tetragonal C2Y
functional: GGA-PBEsol
formation energy per atom: -0.23 eV atom⁻¹
observed: formation enthalpy = -113 kJ/mol (tetragonal, 298 K)

BiInSb (#194)
functional: r²SCAN
formation energy per atom: 0.12 eV atom⁻¹